DFT results

an O vacancy in amorphous In-Ga-Zn oxide (In:Ga:Zn = 1:4:1), 174-atom sample no. 4, Fermi level at the conduction band minimum, against ½O2 by HISS (remark: a learned potential made the glass; not checked against measurements) -> E_form (q = +2, most stable site) 3.78 eV, E_form (q = 0, most stable site) 2.50 eV
isolated copper atom on a free-standing hexagonal BN monolayer with a divacancy, relaxed adsorbed position, 70 atoms per periodic cell of the sheet by r²SCAN+rVV10 -> HOMO energy relative to the vacuum level on the atom's side -5.85 eV, LUMO energy referenced to vacuum at the atom-bearing face -4.94 eV
bare Cu2O(111), ordered monolayer of the carboxylic acid C11H5F17O2 (R-COOH → RCOO* + H*, R = 1H,1H,2H,2H-perfluorodecyl, H* on a surface anion) by BEEF-vdW on rev-vdW-DF2 geometries (remark: not checked against measurements; a non-stoichiometric surface may be more stable; a small difference, which magnifies errors; at one density or more, includes a rearrangement of the surface; at one density or more, protons moved, so the layer isn't quite the equation's product) -> differential reaction energy per molecule from 2.15 to 3.23 molecules/nm² (negative = favorable) -2.7 eV
fluorine incorporated in place of oxygen in an amorphous In-Zn-O network (In-to-Zn ratio of 1 to 3) by HSE06 (remark: a learned potential made the glass; not checked against measurements; some sites trap no further electrons; some of its traps are shallow in r2SCAN, and may ionise in a larger cell) -> standard deviation of the (+1/-1) charge transition level over sites 0.49 eV
cleavage of the Sn–O bond in the tin-oxo resist model cluster Sn(CH3)(OH)2-OSn(OH)2CH3 by aqueous HF, 3 additional explicit water molecules, 1 M etchant, pathway in which the metal first binds the incoming group by PBE0-D3(BJ)/SMD//B3LYP-D4 (remark: this method missed its lab check; no saddle was found, so a constrained structure stands in for it; includes the metal's uptake of water; the metal may hold too few waters; forms with a further bridge, which can be much lower, were left out) -> ΔG‡ of TS4 (Sn–O bond scission) measured from the separated reactants at 25 °C 3.9 kJ/mol
bixbyite In2O3 (space group Ia-3), Zn interstitial defect (Zn_i), in the most stable geometry along its diffusion pathway by HSE06 (remark: not checked against measurements) -> minimum principal component of the elastic dipole tensor, charge state +2, Fermi level at the valence band maximum (positive for expansion) 7.4 eV, intermediate principal component of the defect elastic dipole in charge state +2, Fermi energy at the valence-band maximum, positive for a defect that expands the host 7.4 eV, largest elastic dipole eigenvalue at charge +2, Fermi energy at the valence-band maximum (positive if the lattice expands) 11.6 eV
dissociative electron ionisation of an isolated RuO3F2 molecule giving neutral RuO3F, F⁺ and 2 outgoing electrons by r²SCAN-D4//ωB97X-D3(BJ) (remark: not checked against measurements; the double hybrid and the other functionals disagree) -> thermodynamic threshold energy at 0 K 19.80 eV
Zn at the Σ5 symmetric tilt grain boundary on the (210) plane with [001] tilt axis in fcc Rh, on a Rh site at a distance of 3.6 Å from the grain boundary plane, 1 solute atom per 0.81 nm² of boundary by r²SCAN (remark: this method missed its lab check) -> ΔE_seg (bulk Rh substitutional reference, negative = exothermic segregation) -0.09 eV
2×1 reconstruction of the Si0.5Ge0.5 (100) surface terminated with one hydrogen per dimerized atom, butanethiol adsorbed, surface cell area 1.22 nm² by rev-vdW-DF2//r²SCAN+rVV10 (remark: not checked against measurements; one random arrangement of the alloy) -> non-dissociative adsorption energy (negative if bound) -0.38 eV
clean stepped Si(001)-2×1 with rebonded SB steps, reaction Si2H6(g) → Si2H5* + H* (dissociative adsorption) at two neighbouring rebonded atoms at a step's foot (bare Si and bare Si), 4.73 nm² supercell by r²SCAN+rVV10 (remark: this method missed its lab check on barriers; other bonds change too; the steps were kept buckled, though a level form with spins is lower in some methods) -> barrier height referenced to the adsorbed state 0.18 eV, effective energy barrier (largest climb from any state to any later state on the path) 0.18 eV
bilayer of a-HfO2 on top of a-SiO2, Si atom (bonded to 3 O at 1.60 to 1.65 Å and 1 Si at 2.58 Å; 1.4 Å from the defect's centre; 3.3 Å into the amorphous SiO2 from the interface) at an O vacancy (charge 0; 3.1 Å into the amorphous SiO2 from the interface) in a stack by HSE06 ΔSCF (remark: atoms' shifts narrowly missed their lab check; one small model of the interface; the frozen core made Si's shifts 12% too large in test molecules) -> ΔBE(Si 2p) vs. the interior mean of defect-free amorphous SiO2 -0.37 eV
zinc-blende GaSb (space group F-43m), Si on Ga's site, with the pure elements as reservoirs by HSE06 (remark: an unsure finite-size correction; not checked against measurements) -> formation energy ΔEf with the Fermi level at the center of the bandgap 1.19 eV, most stable charge state with the Fermi level at midgap 1 e, E_form at the VBM (q = +1) 0.75 eV
a-In-Zn-O (cation ratio In:Zn = 1:1), In atom (neighbours O at 2.11, 2.14, 2.18, 2.23 and 2.32 Å; nearest metal Zn at 3.03 Å; 4.65 Å from the defect) at an O vacancy (charge +1; the missing O was bonded to 2 In and 1 Zn; nearest metals In at 1.9 Å, In at 2.0 Å, Zn at 2.1 Å, Zn at 3.4 Å and Zn at 3.4 Å) by HSE06 on r²SCAN geometries (remark: a learned potential made the glass; it may ionize in a larger cell; this form is never the stable one in HSE06) -> spin-up minus spin-down s-electron count in the atomic PAW sphere 0.006 electrons, p spin population ρp inside the atom's PAW sphere 0.003 electrons, d component of the site-projected spin magnetisation (PAW sphere) 0.000 electrons
Hf0.5Zr0.5O2 with the monoclinic P21/c structure, Gd acceptors on 6.25% of the cation sublattice, O-site vacancies (1.56%) providing charge compensation, coherent with the (001) plane of the polar phase at +1% biaxial strain, in its own most stable orientation, one SQS supercell (Hf15Zr15Gd2O63) by r²SCAN+rVV10 -> cell volume divided by the number of cation sites 35.33 Å3, average in-plane stress (positive = tensile, negative = compressive) 2.8 GPa
normal Al-O bond near the interface of a-Al2O3 on a-InGaZn4O7, 0.9 Å into the amorphous Al2O3 from interface 1, total charge 0, reaction: Al-O + H2 → Al-H + H-O by HISS + transition-state theory with a kT/h prefactor (remark: one path at one site in one model; not checked against measurements) -> log10(k_rev/s⁻¹) with zero-point energy correction at 125 °C 7.8, log10(k_rev/s⁻¹) with zero-point energy correction at 400 °C 10.1
reaction RuO(EtCp)* → Ru(EtCp)* + O* on Ru(0001) by harmonic transition-state theory on rev-vdW-DF2 (remark: this method missed its lab check on barriers) -> log10 k_fwd (s⁻¹) at 200 °C 11.0, log10 k_fwd (s⁻¹) at 300 °C 11.3, log10 k_fwd (s⁻¹) at 400 °C 11.5, log10 of the site-normalized backward rate constant in s⁻¹ at unit coverages, 300 °C 5.6
a-InGaZnO4 (cooling rate 3 K/ps), O atom (bonded to 3 In and 1 Ga at 1.94 to 2.27 Å), quenched sample no. 1, free of defects by HSE06 on r²SCAN geometries (remark: such values missed their lab check; a learned potential made the glass) -> ¹⁷O quadrupole coupling constant (C_Q) 2.91 MHz
hydroxylated (-111) face of monoclinic-phase HfO2 bearing 2.3 terminal and 2.3 bridging OH groups per square nanometer, C atom (in C10H24MoN3; bonded to 3 H and C; 3.7 Å above the adsorbate-free surface's top heavy atom; one of 3 alike) of the adsorbed product of the step O-H* + Mo(NtBu)2(NMe2)2 → O-Mo(NtBu)2(NMe2)* + HNMe2, surface coverage 0.76 nm⁻² by HSE06 ΔSCF on r²SCAN+rVV10 geometries (remark: its lab check passed, but had no case like this; the product may have lower forms) -> C 1s binding energy (referenced to the vacuum level of the adsorbate-free surface, calibrated to one measured line) 290.23 eV
clean tungsten (110) surface, reaction MoCl5 → MoCl4* + Cl* at a full inhibitor layer of butyl(dimethylamino)dimethylsilane (bound by SiMe2(nBu)(NMe2) → SiC8H20N* + ½ H2; 2.0 per nm²), less one molecule per cell,, surface cell area 1.48 nm² by r²SCAN+rVV10 (remark: not checked against measurements; from a constrained structure, not a true saddle) -> ETS − E(separated reactants) -6.39 eV, surface reaction barrier starting from the adsorbed state 0.32 eV, shift of the transition-state energy by the inhibitor, inhibited less uninhibited surface, each at its best site 0.37 eV
AlN, Al vacancy defect paired with a H interstitial defect (Vac_Al–H_i), charge 0, spin 1, about Cs symmetry, nucleus: Al with 4 N at 1.83 to 1.92 Å, 3.15 Å from the atom with the most spin, mean of 2 alike by r²SCAN on HSE06 geometries -> quadrupole coupling constant CQ(²⁷Al) -5.77 MHz, ∫(ρ↑ − ρ↓) dV over the atom's Voronoi cell -0.002 electrons
R-stacked bilayer MoSe2 sliding from the AbA BcB to the AbA CaC configuration, P⊥ = 0.5 GPa, sites bottom → top, anions uppercase by rev-vdW-DF2 (remark: not checked against measurements) -> lattice parameter fixed to that of the isolated monolayer 3.294 Å, change in the electrostatic potential step (top vacuum minus bottom vacuum) 123.4 mV, switchable out-of-plane polarization P_2D (half the absolute change in dipole per area) 0.546 pC/m, monolayer (1L) 2D stiffness C11 115.6 N/m, monolayer (1L) 2D stiffness C12 25.0 N/m
vacancy-compensated Ca-doped Hf0.5Zr0.5O2 in the antipolar Pbca structure, 3.12% Ca on cation sites, 1.56% V_O on O sites, fully relaxed, single Zr16Hf15CaO63 SQS by r²SCAN+rVV10 -> ECN of Ca 6.0, average bond distance of Ca to its bonded neighbors 2.303 Å, ECN of Hf 6.7, average bond distance of Hf to its bonded neighbors 2.128 Å, ECN of Zr 6.7, average bond distance of Zr to its bonded neighbors 2.147 Å
the gas-phase ion-pair formation e⁻ + RuH2(PF3)3 → RuH2(PF3)2⁺ (rearranged) + PF3⁻ + e⁻ by PBE0-D3(BJ)//ωB97X-D3(BJ) (remark: not checked against measurements) -> thermodynamic threshold energy at 0 K 10.26 eV
amorphous In-Ga-Zn oxide (In:Ga:Zn = 1:2:1), nearest metal to an H on metal at interstitial H (charge -1) by r²SCAN (remark: such values missed their lab check; a learned potential made the glass; most sites include a lasting rearrangement of the glass; most sites probably have a lower form) -> magnitude of the ⁶⁷Zn quadrupole coupling constant C_Q, averaged over 8 sites where the metal is Zn 23.4 MHz, minimum magnitude of the ⁶⁷Zn quadrupolar coupling constant C_Q over 8 sites where that atom is Zn 12.5 MHz, largest absolute ⁶⁷Zn NQCC (C_Q) of 8 sites with Zn in that position 36.1 MHz, SD (1σ) of abs(C_Q) for ⁶⁷Zn over 8 Zn sites 7.7 MHz, average absolute value of e²qQ/h (C_Q) for ⁷¹Ga at 5 such sites occupied by gallium 20.5 MHz, smallest magnitude of the ⁷¹Ga quadrupole coupling constant C_Q over 5 sites where the metal is Ga 9.1 MHz